{"compound": "SiI3CH3 adsorbed on Ti5Si3(0001) exposing both Si and Ti atoms", "method": "rev-vdW-DF2", "remark": "the program warned about an electronic state; some starts fell apart, so it may be short-lived", "vibrational zero-point energy change accompanying adsorption [eV]": 0, "Bader charge on the adsorbate (net) [e]": -0.20, "work function change upon adsorption at one adsorbate per 1.44 nm² [eV]": -0.93, "harmonic ν_max of the adsorbate [cm⁻¹]": 3036}
{"compound": "SiBrI3 on the Si-terminated ZrSi2(021) surface (axes c < a < b)", "method": "rev-vdW-DF2", "remark": "an adsorbed state has a lower form, perhaps behind a barrier; some starts fell apart, so it may be short-lived", "vibrational zero-point energy change accompanying adsorption [eV]": -0.01, "Bader charge on the adsorbate (net) [e]": -0.41, "work function change upon adsorption at one adsorbate per 0.92 nm² [eV]": -0.23, "harmonic ν_max of the adsorbate [cm⁻¹]": 400}
{"compound": "Al(EtCp)(CH3)2 adsorbed on Al-terminated NiAl(100)", "method": "rev-vdW-DF2", "remark": "an adsorbate's ring lies on the surface, and has nearly left its metal", "vibrational zero-point energy change accompanying adsorption [eV]": -0.09, "Bader charge on the adsorbate (net) [e]": -2.85, "work function change upon adsorption at one adsorbate per 1.49 nm² [eV]": 0.02, "harmonic ν_max of the adsorbate [cm⁻¹]": 2998}
{"compound": "Sc(MeCp)3 adsorbed on Sc/Si-terminated ScSi(010) (axes c < a < b)", "method": "rev-vdW-DF2", "remark": "an adsorbed state has a lower form, perhaps behind a barrier", "vibrational zero-point energy change accompanying adsorption [eV]": -0.04, "Bader charge on the adsorbate (net) [e]": -0.84, "work function change upon adsorption at one adsorbate per 1.6 nm² [eV]": -0.15, "harmonic ν_max of the adsorbate [cm⁻¹]": 3143}
{"compound": "Al(C2H5)2(hfac) adsorbed on Al/Cu-terminated θ-CuAl2(101)", "system": "hfac: hexafluoroacetylacetonate", "method": "rev-vdW-DF2", "vibrational zero-point energy change accompanying adsorption [eV]": -0.03, "Bader charge on the adsorbate (net) [e]": -1.63, "work function change upon adsorption at one adsorbate per 1.88 nm² [eV]": 0.20, "harmonic ν_max of the adsorbate [cm⁻¹]": 3085}
{"compound": "Si-terminated HfSi(210) (lattice constants b < c < a) with adsorbed SiCl3F", "method": "rev-vdW-DF2", "vibrational zero-point energy change accompanying adsorption [eV]": 0.02, "Bader charge on the adsorbate (net) [e]": -0.10, "work function change upon adsorption at one adsorbate per 1.07 nm² [eV]": -0.25, "harmonic ν_max of the adsorbate [cm⁻¹]": 894}
{"compound": "cyclo[CH2CH2CHCHCHCHCHCH]* on Al/Cu-terminated η2 CuAl (001) (cell axes b < c < a)", "method": "rev-vdW-DF2", "vibrational zero-point energy change accompanying adsorption [eV]": 0, "Bader charge on the adsorbate (net) [e]": -1.44, "work function change upon adsorption at one adsorbate per 1.23 nm² [eV]": -0.24, "harmonic ν_max of the adsorbate [cm⁻¹]": 3041}
{"compound": "Zr(CH3)2Cp2 adsorbed on Al-terminated D023-ZrAl3(110)", "method": "rev-vdW-DF2", "vibrational zero-point energy change accompanying adsorption [eV]": 0.05, "Bader charge on the adsorbate (net) [e]": -0.10, "work function change upon adsorption at one adsorbate per 2.45 nm² [eV]": -0.80, "harmonic ν_max of the adsorbate [cm⁻¹]": 3159}
{"compound": "NH3* on Ir(100)", "method": "rev-vdW-DF2", "vibrational zero-point energy change accompanying adsorption [eV]": 0.12, "Bader charge on the adsorbate (net) [e]": 0.23, "work function change upon adsorption at one adsorbate per 1.19 nm² [eV]": -0.91, "harmonic ν_max of the adsorbate [cm⁻¹]": 3434}
{"compound": "RuCl3 adsorbed on Al/Ru-terminated RuAl(110)", "method": "rev-vdW-DF2", "remark": "some starts fell apart, so it may be short-lived", "vibrational zero-point energy change accompanying adsorption [eV]": 0.03, "Bader charge on the adsorbate (net) [e]": -1.66, "work function change upon adsorption at one adsorbate per 1.01 nm² [eV]": 0.14, "harmonic ν_max of the adsorbate [cm⁻¹]": 278}
{"compound": "cyclic CH2CH2CH2CH2CH2CH2CHCH adsorbed on the Rh(100) surface", "method": "rev-vdW-DF2", "vibrational zero-point energy change accompanying adsorption [eV]": -0.07, "Bader charge on the adsorbate (net) [e]": -0.10, "work function change upon adsorption at one adsorbate per 1.16 nm² [eV]": -0.87, "harmonic ν_max of the adsorbate [cm⁻¹]": 2973}